First-principles data

K₂NaBi (P6₃/mmc) | DFT-PBEsol | bulk modulus 14 GPa
Ti4Nb3 (P21/m), neutral Nb vacancy (site 2 of 3), 28-atom cell, Nb-rich | AM05 (remark: doubtful: it includes the strain energy of another functional's geometry) | formation energy 2.33 eV
Ti₂Co₂Cu (100) surface (P4/mbm), 6.7 Å thick | DFT (LDA) (remark: doubtful: it includes the strain energy of another functional's geometry) | surface energy 2.82 J/m2
CuSnBiSe₃ (P2₁/m) | DFT-HSE06 | formation energy -0.33 eV/atom